Calculated properties

Compound	Space group	Case	Theory	Remark	Result	observed
CoSi2(110) surface	P4/mmm	d_slab = 3.8 Å	DFT-PBEsol	-	WF 4.91 eV	CoSi2 (Fm-3m): work function = 4.62 eV (polycrystal)
Sr2HfO4(010) surface	Pbam	d_slab = 5.2 Å	DFT-PBE	-	CBM depth below vacuum 1.63 eV	-
Nb2WCN2	P3m1	P on the N site (P(N)) (next to 6 Nb), sublattice concentration 1/8	DFT-PBEsol	-	near-Fermi-level density of states (DOS, window half-width ≈ 0.4 eV) 0.170 states/eV per atom	-
CuAl3(010) surface	R-3m	d_slab = 5.6 Å	DFT-PBE	doubtful: it includes the strain energy of another functional's geometry	surface energy 0.98 J m-2	-
MgSiTe3	R3m	2D slab, 1L nanosheet	DFT (LDA)	doubtful: it includes the strain energy of another functional's geometry	E_form -0.15 eV per atom	-
Al	Fm-3m	(001) surface, 8.1 Å film	DFT (r2SCAN)	-	surface energy 1.14 J m-2	Al (Fm-3m): mean surface energy = 1.14 J/m² (in ultra high vacuum or helium)
ordered Hf0.25Zr0.25Ti0.5O2	Pm	-	RPBE	-	cell volume per atom 11.5 A^3/atom	-
HfTaN2(11-20) surface	P-6m2	d_slab = 6.0 Å	DFT-PBE	-	WF 4.00 eV	-